| Compound | Symmetry | Case | experiment | Functional | Result |
|---|---|---|---|---|---|
| cubic-phase BN containing 10^18.5 Si atoms/cm³ after growth at 1100 °C with anion share 0 | - | - | - | VASP (PBEsol) | supersaturation 3.37 eV |
| Hf2Nb2C3 | P4/mmm, no. 123 | - | - | r2SCAN meta-GGA | volume 13.4 Å³/atom |
| zinc-blende ZnS | - | - | band gap 3.84 eV (β, zincblende) | DD-RSH-CAM with spin-orbit coupling | calculated band gap 4.05 eV |
| S-phase MgCuAl2 | - | - | - | r2SCAN meta-GGA | density 3.62 g/cm³; states at Fermi level 0.271 per eV per atom |
| pyrite FeS2 | Pa-3, no. 205 | - | - | HSE06 hybrid DFT | calculated least direct gap 2.18 eV |
| Bi3O3SBr | Pmn21 | - | - | r2SCAN+D4 | net magnetic moment 0.00 μB/atom |
| marcasite-type RuP2 | - | - | - | r2SCAN meta-GGA | bulk modulus 200 GPa |
| AlPO4 with the CAN topology at 330 K and 1.7 bar | - | Xe alone | - | Our DFT code (PBE-D4) | barrier through the crystal 0.0997 RT; log10 of the Henry constant in mmol/(g bar) 2.14 |
| LiIn(CO3)2 | R-3, no. 148 | - | - | r2SCAN meta-GGA | binding energy of a hydrogen-like donor 397.62 meV; orbital radius of a hydrogen-like donor 2.4 Å; static permittivity that screens a point charge 8.3 |
| B4CO4 | I-4, no. 82 | - | - | r2SCAN meta-GGA | volume 6.7 Å³/atom |
| PrCuSi | P63/mmc | - | - | r2SCAN meta-GGA | formation energy -0.66 eV/atom |
| SrMg2N2 | P-3m1, no. 164 | - | - | r2SCAN meta-GGA | volume 14.3 Å³/atom |